{"formula": "1:2 ordered perovskite barium nickel niobate", "case": "-2.25% uniaxial deformation along [11-20]", "xc": "r²SCAN", "remark": "doubtful", "directional harmonic mean hole mass ⟨1/m_h*⟩⁻¹ [mₑ]": 3.334}
{"formula": "Ag2HfSSe2", "sg": "C2/m", "xc": "WC", "directional harmonic mean hole mass ⟨1/m_h*⟩⁻¹ [mₑ]": 0.692}
{"formula": "hexagonal molybdenum(IV) telluride", "case": "+0.75% biaxial strain parallel to (11-20)", "xc": "HISS", "remark": "doubtful", "directional harmonic mean hole mass ⟨1/m_h*⟩⁻¹ [mₑ]": 1.106}
{"formula": "NaLiGeTeO6", "sg": "R3", "case": "(0001) biaxial strain, ε_∥ = +2%, ε_⊥ = 0", "xc": "r²SCAN", "remark": "doubtful", "directional harmonic mean hole mass ⟨1/m_h*⟩⁻¹ [mₑ]": 4.483}